ωB97M-V//ωB97X-D3(BJ) predicts that gaseous Ta(SH) (name: (sulfanyl)tantalum) (remark: not checked against measurements) has a VDE of the anion of 1.03 eV.

r²SCAN-D4//ωB97X-D3(BJ) gives gaseous BMe2(AsH3) (name: (arsine)dimethylboron) (remark: not checked against measurements) an anion vertical detachment energy (after anion rearrangement) of 3.02 eV.

B2GP-PLYP-D3(BJ)//ωB97X-D3(BJ) gives gaseous FCN (name: cyanogen fluoride) (remark: not checked against measurements) a VDE of the anion of 2.41 eV.

ωB97M-V//ωB97X-D3(BJ) predicts that gaseous WCp(CO) (name: carbonyl(cyclopentadienyl)tungsten) (remark: not checked against measurements; a ground state's spin is unsure; spin-contaminated; not a one-electron transition, so may not be a spectrum's first strong band; the ion may have a lower form) has a VDE of the anion of 1.02 eV.

ωB97M-V//ωB97X-D3(BJ) gives gaseous OsCl3 (name: osmium trichloride) (remark: not checked against measurements; includes a large, rough spin-orbit shift) a VDE of the anion of 3.20 eV.

ωB97M-V//ωB97X-D3(BJ) gives gaseous CF3CHO (name: trifluoroacetaldehyde) (remark: not checked against measurements) a VDE of the anion of 1.12 eV.

B2GP-PLYP-D3(BJ)//ωB97X-D3(BJ) gives gaseous Co(SiH3)(CO)2 (name: dicarbonyl(silyl)cobalt) (remark: not checked against measurements; spin-contaminated; an electronic state is unsure) a VDE of the anion of 2.14 eV.

ωB97M-V//ωB97X-D3(BJ) predicts that gaseous TaMe4 (name: tetramethyltantalum) (remark: not checked against measurements) has a VDE of the anion of 0.49 eV.

PBE0-D3(BJ)//ωB97X-D3(BJ) predicts that gaseous RhBr3 (name: rhodium tribromide) (remark: not checked against measurements; a ground state's spin is unsure; not a one-electron transition, so may not be a spectrum's first strong band) has a VDE of the anion of 4.40 eV.

PBE0-D3(BJ)//ωB97X-D3(BJ) gives gaseous ZrCl(NH2)3 (name: triamidochlorozirconium) (remark: not checked against measurements; the ion is at best metastable) a VDE of the anion of 0.93 eV.

ωB97M-V//ωB97X-D3(BJ) gives gaseous HfF4(PMe3) (name: tetrafluoro(trimethylphosphine)hafnium) (remark: not checked against measurements; the ion is at best metastable) a VDE of the anion of 0.70 eV.

ωB97M-V//ωB97X-D3(BJ) gives gaseous RhCp(N2) (name: (cyclopentadienyl)(dinitrogen)rhodium) (remark: not checked against measurements) a VDE of the anion of 1.30 eV.

r²SCAN-D4//ωB97X-D3(BJ) predicts that gaseous InMe3(NMe3) (name: trimethyl(trimethylamine)indium) (remark: not checked against measurements; the ion is at best metastable) has a vertical detachment energy (VDE) of the anion as a loosely bound fragment complex of 1.13 eV.

CCSD(T)//ωB97X-D3(BJ) gives gaseous ReO2H (name: hydridodioxorhenium) (remark: not checked against measurements) a VDE of the anion of 2.53 eV.

r²SCAN-D4//ωB97X-D3(BJ) predicts that gaseous HfCpH (name: (cyclopentadienyl)hydridohafnium) (remark: not checked against measurements) has a VDE of the anion of 0.42 eV.

B2GP-PLYP-D3(BJ)//ωB97X-D3(BJ) predicts that gaseous H2O2 (name: hydrogen peroxide) (remark: not checked against measurements; an electronic state is unsure) has an anion vertical detachment energy (after anion rearrangement) of 3.05 eV.